Calculated properties

* TaAl3 (space group I4/mmm), D022 structure, in biaxial tension in (110), equal strains in the plane, free along its normal: RPBE average in-plane true stress at 12% biaxial strain 20.7 GPa